Computed values

compound; space group; system; functional; result
Sc2Au2O3Se3; C2; -1% uniaxial strain along [100]; DFT (PBEsol); "E_strained − E_unstrained 0.714 meV per atom; uniaxial normal stress (compression negative) -1.297 GPa"
tungsten mononitride; No. 194; -; DFT (PBEsol); "stiffness matrix element C13 312.7 GPa; stiffness matrix element C33 521.0 GPa; stiffness matrix element C44 89.98 GPa; Hill-averaged Poisson ratio 0.361; aggregate compressional wave velocity VP 5.814 km/s; polycrystalline transverse sound velocity 2.712 km/s"